Simulation summary

Within DD-PBE0 on HSE06 geometries, Rh on Al's site in alpha-Al2O3 (R-3c) (charge +2, spin 1, about C1 symmetry, nucleus: Al with 6 O at 1.81 to 2.03 Å, 2.88 Å from the atom with the most spin) (remark: the isotropic part lacks core polarization) is found to have a ²⁷Al isotropic hyperfine coupling constant of 4.34 MHz and a ²⁷Al anisotropic hyperfine constant b (A∥ = a + 2b) of 1.09 MHz.